PET-OMAD-S (machine-learned potential) run on WRuSi (space group F-43m) finished: ΔEf = -0.1 eV atom⁻¹
MS2 run on AlGaInP3 (space group Imm2, orthorhombic) (remark: doubtful: it includes the strain energy of another functional's geometry) finished: ΔEf = -0.4 eV atom⁻¹
PET-MAD-S 1.6 (machine-learned potential) run on HgZnP (space group F-43m) finished: ΔEf = 0.3 eV atom⁻¹
DFT-LDA run on CsCl-type RuSi (space group Pm-3m, cubic) finished: ΔEf = -0.7 eV atom⁻¹ [experimental value: RuSi (phase not stated): formation enthalpy = -15.9 kcal/mol (298 K)]